Simulation summary

amorphous 1:1:4 indium-gallium-zinc oxide, random atom, defects: none; HSE06 ΔSCF on r²SCAN geometries (remark: not checked against measurements; a learned potential made the glass); Zn 2p binding energy minus its mean over Zn atoms in the defect-free film, lowest of 12 sites: -0.58 eV; ΔBE(Zn 2p) relative to the Zn mean in the defect-free film (max of 12 sites): 0.42 eV; site-to-site variation (1σ) in the Zn 2p core-level shift across 12 sites: 0.26 eV; mean Zn 2p core-level binding-energy shift over the 9 sites bonded to 4 O (relative to the Zn mean in the defect-free film): 0.01 eV; mean Zn 2p core-level binding-energy shift over the 3 sites bonded to 5 O (relative to the Zn mean in the defect-free film): -0.03 eV